Simulation summary

Compound & Theory & Remark & 0 K dissociation energy [eV] \\
\hline
dissociation of gaseous MoOClBr⁺ into MoOCl and Br⁺ & ωB97M-V//ωB97X-D3(BJ) & not checked against measurements & 6.19 \\